Calculated properties

Task: estimate the HISS result for an O vacancy near the interface of amorphous Al2O3 on amorphous SiO2 (6.1 Å into the amorphous SiO2 from interface 1, total charge 0, reaction: among the atoms of Si-Si + a free H atom, a step that forms Si-H) (remark: one path at one site in one model; a more direct path may be much lower; not checked against measurements).
Answer: energy barrier from the initial state to the transition state 0.07 eV and activation energy for the reverse reaction, Ea,r 3.62 eV

Q: What does rev-vdW-DF2 give for the band of the C-C stretch of CH3 bonded to C (mixed with the skeletal bend at C bonded to three C and Hf; 2 modes per cell) at the reacting site after the step O-H* + Hf(MeCp)2Me(OMe) → O-Hf(MeCp)2Me* + MeOH on low-cristobalite SiO₂(101) (single-silanol coverage: 4.9 nm⁻²) (1.6 nm² cell) (remark: not checked against measurements; the product may have lower forms)?
A: The out-of-plane IR intensity per cell is 1.4 km/mol.

Q: What does a mean-field microkinetic model on r²SCAN+rVV10//rev-vdW-DF2 (worse than guessing on published processes) give for thermal ALD of Ir on Ir(211) using CpIr(COD) and N₂H₄ (doses: 10 Pa for 2 s then 100 Pa for 10 s, with 5 s purges, cod: 1,5-cyclooctadiene) (remark: this model missed its lab check; every site acts as a step edge in the model; the precursor already loosens a ligand as it lands; the model has no sink for the precursor's carbon, so any that stays limits growth; self-limited growth, with solid C favoured; the cycles swing, perhaps falsely, and their mean is taken)?
A: The net growth per cycle (GPC) of Ir at 400 °C is 0.98 atoms/nm².

Task: estimate the rev-vdW-DF2 result for N* on Ru(101̄1) (the most weakly bound atom of an adsorbed layer of 10.6 N atoms/nm² (7 per cell), with the others left on the surface, most stable site) (remark: metastable, as a structure with two adatoms bonded lies lower).
Answer: maximal host-lattice displacement u_max produced jointly by all N atoms in the cell 0.20 angstrom and energy cost of the host-lattice distortion caused by all N atoms in the cell together 1.33 eV